crystal, space group, theory, result
Pb₂MgSnCl₈, No. 10, r2SCAN+rVV10 shifted to the HSE06 gap, long-wavelength refractive index 2.01; high-frequency relative permittivity 4.05; refractive index n (λ = 589 nm) 2.09; zero-frequency electronic birefringence Δn(0) 0.049; birefringence Δn at 589 nm 0.048; Abbe coefficient 18
C₁₆H₁₃BrO₂S, No. 2, r2SCAN+rVV10 shifted to the HSE06 gap, long-wavelength refractive index 1.91; high-frequency relative permittivity 3.64; refractive index n (λ = 589 nm) 2.01; zero-frequency electronic birefringence Δn(0) 0.571; birefringence Δn at 589 nm 0.732; Abbe coefficient 11
CrPSe₃S, No. 12, r2SCAN+rVV10 shifted to the HSE06 gap, long-wavelength refractive index 2.84; high-frequency relative permittivity 8.09; refractive index n (λ = 589 nm) 3.38; zero-frequency electronic birefringence Δn(0) 0.486; birefringence Δn at 589 nm 0.906; lowest photon energy with direct absorption coefficient α_dir ≥ 1 μm⁻¹ 1.80 eV
BiGaIr₂S₆, No. 11, r2SCAN shifted to the HSE06 gap + spin-orbit coupling, long-wavelength refractive index 3.25; high-frequency relative permittivity 10.6; refractive index n (λ = 589 nm) 3.86; zero-frequency electronic birefringence Δn(0) 0.334; birefringence Δn at 589 nm 0.360; lowest photon energy with direct absorption coefficient α_dir ≥ 1 μm⁻¹ 1.69 eV
Zn₃Ti₂O₇, No. 36, r2SCAN shifted to the HSE06 gap, long-wavelength refractive index 2.25; high-frequency relative permittivity 5.05; refractive index n (λ = 589 nm) 2.33; zero-frequency electronic birefringence Δn(0) 0.014; birefringence Δn at 589 nm 0.017; Abbe coefficient 21
NaFe₂O₃, No. 11, r2SCAN+U shifted to the HSE06 gap, long-wavelength refractive index 2.14; high-frequency relative permittivity 4.57; refractive index n (λ = 589 nm) 2.29; zero-frequency electronic birefringence Δn(0) 0.133; birefringence Δn at 589 nm 0.218; lowest photon energy with direct absorption coefficient α_dir ≥ 1 μm⁻¹ 2.56 eV
KHF, C2/m, r2SCAN+rVV10 shifted to the HSE06 gap, long-wavelength refractive index 1.36; high-frequency relative permittivity 1.84; refractive index n (λ = 589 nm) 1.36; zero-frequency electronic birefringence Δn(0) 0.036; birefringence Δn at 589 nm 0.038; Abbe coefficient 89
Na₃PaPu₃Te₈, No. 166, r2SCAN+rVV10 shifted to the HSE06 gap, long-wavelength refractive index 2.51; high-frequency relative permittivity 6.31; refractive index n (λ = 589 nm) 2.80; zero-frequency electronic birefringence Δn(0) 0.311; birefringence Δn at 589 nm 0.570; lowest photon energy with direct absorption coefficient α_dir ≥ 1 μm⁻¹ 1.93 eV
Fr₂LiAmBr₆, No. 225, r2SCAN+rVV10 shifted to the HSE06 gap, long-wavelength refractive index 1.80; high-frequency relative permittivity 3.22; refractive index n (λ = 589 nm) 1.85; lowest photon energy with direct absorption coefficient α_dir ≥ 1 μm⁻¹ 2.51 eV; calculated energy difference ΔE (absorption onset minus band gap) 0.10 eV; lowest photon energy with direct absorption coefficient α_dir ≥ 10 μm⁻¹ 6.09 eV
Ba2SrCaO4, P2/m, r2SCAN shifted to the HSE06 gap, long-wavelength refractive index 1.89; high-frequency relative permittivity 3.59; refractive index n (λ = 589 nm) 1.93; zero-frequency electronic birefringence Δn(0) 0.002; birefringence Δn at 589 nm 0.004; Abbe coefficient 30
CsAlCl4, Pnma, r2SCAN+rVV10 shifted to the HSE06 gap, long-wavelength refractive index 1.62; high-frequency relative permittivity 2.61; refractive index n (λ = 589 nm) 1.63; zero-frequency electronic birefringence Δn(0) 0.009; birefringence Δn at 589 nm 0.009; Abbe coefficient 53
K₃IBrCl, No. 11, r2SCAN+rVV10 shifted to the HSE06 gap, long-wavelength refractive index 1.63; high-frequency relative permittivity 2.67; refractive index n (λ = 589 nm) 1.66; zero-frequency electronic birefringence Δn(0) 0.002; birefringence Δn at 589 nm 0.002; Abbe coefficient 34
NaMn(CO₃)(PO₄), No. 4, r2SCAN+U shifted to the HSE06 gap, long-wavelength refractive index 1.79; high-frequency relative permittivity 3.21; refractive index n (λ = 589 nm) 1.86; zero-frequency electronic birefringence Δn(0) 0.206; birefringence Δn at 589 nm 0.254; Abbe coefficient 14
TlPbGaF₆, No. 149, r2SCAN shifted to the HSE06 gap, long-wavelength refractive index 1.62; high-frequency relative permittivity 2.63; refractive index n (λ = 589 nm) 1.65; zero-frequency electronic birefringence Δn(0) 0.030; birefringence Δn at 589 nm 0.030; Abbe coefficient 36
YbTaF₇, No. 11, r2SCAN shifted to the HSE06 gap, long-wavelength refractive index 2.23; high-frequency relative permittivity 4.95; refractive index n (λ = 589 nm) 0.00; zero-frequency electronic birefringence Δn(0) 0.149; birefringence Δn at 589 nm 0.000; lowest photon energy with direct absorption coefficient α_dir ≥ 1 μm⁻¹ 1.55 eV
SbXe₂F₉, No. 9, r2SCAN+rVV10 shifted to the HSE06 gap, long-wavelength refractive index 1.61; high-frequency relative permittivity 2.58; refractive index n (λ = 589 nm) 1.63; zero-frequency electronic birefringence Δn(0) 0.239; birefringence Δn at 589 nm 0.265; Abbe coefficient 30
BaMg2(BO3)2, P-1, r2SCAN shifted to the HSE06 gap, long-wavelength refractive index 1.60; high-frequency relative permittivity 2.56; refractive index n (λ = 589 nm) 1.61; zero-frequency electronic birefringence Δn(0) 0.049; birefringence Δn at 589 nm 0.051; Abbe coefficient 62
Tl₄CePu₃S₈, No. 166, r2SCAN+rVV10 shifted to the HSE06 gap, long-wavelength refractive index 2.46; high-frequency relative permittivity 6.06; refractive index n (λ = 589 nm) 2.61; zero-frequency electronic birefringence Δn(0) 0.117; birefringence Δn at 589 nm 0.198; lowest photon energy with direct absorption coefficient α_dir ≥ 1 μm⁻¹ 2.49 eV
CaSiN2, I-42d, r2SCAN shifted to the HSE06 gap, long-wavelength refractive index 2.09; high-frequency relative permittivity 4.35; refractive index n (λ = 589 nm) 2.13; zero-frequency electronic birefringence Δn(0) 0.026; birefringence Δn at 589 nm 0.024; Abbe coefficient 34
Na3Y2ScTe6, C2/m, r2SCAN shifted to the HSE06 gap + spin-orbit coupling, long-wavelength refractive index 2.65; high-frequency relative permittivity 7.02; refractive index n (λ = 589 nm) 3.15; zero-frequency electronic birefringence Δn(0) 0.199; birefringence Δn at 589 nm 0.504; lowest photon energy with direct absorption coefficient α_dir ≥ 1 μm⁻¹ 2.13 eV
Cs₂TlPaF₈, No. 119, r2SCAN shifted to the HSE06 gap, long-wavelength refractive index 1.59; high-frequency relative permittivity 2.54; refractive index n (λ = 589 nm) 1.61; zero-frequency electronic birefringence Δn(0) 0.005; birefringence Δn at 589 nm 0.006; Abbe coefficient 44
RbLaIn₂Br₆, No. 146, r2SCAN+rVV10 shifted to the HSE06 gap, long-wavelength refractive index 1.93; high-frequency relative permittivity 3.72; refractive index n (λ = 589 nm) 2.00; zero-frequency electronic birefringence Δn(0) 0.029; birefringence Δn at 589 nm 0.034; Abbe coefficient 18
Rb₂IrCl₂F₄, No. 12, r2SCAN shifted to the HSE06 gap, long-wavelength refractive index 1.67; high-frequency relative permittivity 2.79; refractive index n (λ = 589 nm) 1.72; zero-frequency electronic birefringence Δn(0) 0.132; birefringence Δn at 589 nm 0.155; lowest photon energy with direct absorption coefficient α_dir ≥ 1 μm⁻¹ 2.29 eV
C₂₂H₂₂N₄NiO₄, No. 2, r2SCAN+rVV10 shifted to the HSE06 gap, long-wavelength refractive index 1.72; high-frequency relative permittivity 2.98; refractive index n (λ = 589 nm) 1.77; zero-frequency electronic birefringence Δn(0) 0.169; birefringence Δn at 589 nm 0.188; Abbe coefficient 20